Calculated properties

We ran r²SCAN on TaAu [P4/mmm] and found that its a is 2.885 Å, its lattice constant c is 4.157 Å, its crystal density is 18.13 g/cm^3 and its mean nearest-neighbor separation is 2.885 Å.

We ran r²SCAN on SrMg2InGe [I4mm] (at p = 4.5 GPa) and found that its a is 4.440 Å, its lattice constant c is 11.86 Å, its crystal density is 4.595 g/cm^3, its mean nearest-neighbor separation is 2.810 Å, its shortest center-to-vertex distance in the Mg coordination polyhedron is 2.702 Å and its maximum distance from Mg to its first-shell neighbors is 3.140 Å.

We ran HSE06 on Cd6S2Se3Te [Cm] ((001) biaxial strain, ε = -1.6%) and found that its a is 15.76 Å, its lattice constant b is 4.266 Å, its lattice constant c is 10.49 Å, its crystal density is 5.380 g/cm^3, its mean nearest-neighbor separation is 2.602 Å and its shortest center-to-vertex distance in the Se coordination polyhedron is 2.624 Å.

When TiV6Mn2 [C2/m] is calculated with r²SCAN, the a is 9.482 Å, the lattice constant b is 2.914 Å, the lattice constant c is 8.948 Å, the crystal density is 6.658 g/cm^3, the mean nearest-neighbor separation is 2.477 Å and the β (conventional cell) is 110.8 deg.

As measured, MoAl4 (Cm) has a density of 4.287 g/cm³ (X-ray). When MoAl4 [I4/m] is calculated with r²SCAN, the a is 6.558 Å, the lattice constant c is 3.505 Å, the crystal density is 4.491 g/cm^3 and the mean nearest-neighbor separation is 2.662 Å.

When Li2MgSiS4 [I-4] is calculated with HSE06, the a is 5.585 Å, the lattice constant c is 10.37 Å, the crystal density is 1.998 g/cm^3, the mean nearest-neighbor separation is 2.249 Å, the shortest center-to-vertex distance in the Si coordination polyhedron is 2.128 Å and the maximum distance from Si to its first-shell neighbors is 2.128 Å.

We ran r²SCAN on AgCuSnTe3 [P21/m] and found that its a is 8.368 Å, its lattice constant b is 4.325 Å, its lattice constant c is 8.821 Å, its crystal density is 7.007 g/cm^3, its mean nearest-neighbor separation is 2.811 Å and its β (conventional cell) is 92.54 deg.

We ran PBEsol on Ru2Ir9Co [P4/mmm] ((001) biaxial strain, ε = +1.2%) and found that its a is 3.840 Å, its lattice constant c is 11.27 Å, its crystal density is 19.89 g/cm^3, its mean nearest-neighbor separation is 2.674 Å, its shortest center-to-vertex distance in the Co coordination polyhedron is 2.669 Å and its maximum distance from Co to its first-shell neighbors is 2.716 Å.

We ran HSE06 on digallium triselenide [P61] and found that its a is 6.804 Å, its lattice constant c is 19.09 Å, its crystal density is 4.898 g/cm^3, its mean nearest-neighbor separation is 2.382 Å, its shortest center-to-vertex distance in the Se coordination polyhedron is 2.337 Å and its maximum distance from Se to its first-shell neighbors is 2.476 Å.

We ran r²SCAN on Ti7Bi [I4/mmm] ((110) biaxial strain, ε = +1.5%) and found that its a is 4.092 Å, its lattice constant c is 17.74 Å, its crystal density is 6.083 g/cm^3, its mean nearest-neighbor separation is 2.862 Å, its shortest center-to-vertex distance in the Bi coordination polyhedron is 2.861 Å and its maximum distance from Bi to its first-shell neighbors is 3.123 Å.

Measurements on unstrained ScPdSn (Fe2P type, P-62m) find a = 7.471, c = 3.62 Å. When ScPdSn [P-62m] (-2% [0001] uniaxial strain) is calculated with r²SCAN, the a is 7.565 Å, the lattice constant c is 3.517 Å, the crystal density is 7.719 g/cm^3, the mean nearest-neighbor separation is 2.804 Å, the shortest center-to-vertex distance in the Pd coordination polyhedron is 2.735 Å and the maximum distance from Pd to its first-shell neighbors is 2.949 Å.

When SrHg2InBi [C2/m] is calculated with r²SCAN, the a is 12.80 Å, the lattice constant b is 5.159 Å, the lattice constant c is 10.20 Å, the crystal density is 9.153 g/cm^3, the mean nearest-neighbor separation is 2.990 Å and the β (conventional cell) is 118.9 deg.